Simulation summary

## AlN(0001) partially F-terminated, 3 F to every 4 top-layer Al, recoil ejection of Al from the surface, single MD trajectory, 18.23 eV outward normal recoil of Al (3 Al-N, 2 Al-F surface bonds, depth 1.69 Å below the top atom), cell area 1.00 nm², 0 K
r2SCAN molecular dynamics results
Al restoring force (t = 4.78 fs): 5.54 eV/Å
Al restoring force (t = 9.96 fs): 7.14 eV/Å
Al restoring force (t = 14.83 fs): 2.89 eV/Å
Al restoring force (t = 21.13 fs): 3.13 eV/Å
Al restoring force (t = 26.78 fs): 2.10 eV/Å
Al restoring force (t = 34.02 fs): 1.96 eV/Å

## clean (110) surface of aluminum, recoil ejection of Al from the surface, kick along the outward normal to Al, 11 Al-Al bonds to the surface, 1.28 Å below the highest atom, 0.90 nm² cell at 0 K, one trajectory at 5.462 eV recoil
r2SCAN molecular dynamics results
Al restoring force (t = 8.59 fs): 1.24 eV/Å
Al restoring force (t = 17.82 fs): 0.77 eV/Å
Al restoring force (t = 25.88 fs): 0.10 eV/Å
Al restoring force (t = 35.66 fs): 0.21 eV/Å
Al restoring force (t = 43.9 fs): 0.68 eV/Å
Al restoring force (t = 54.2 fs): 1.06 eV/Å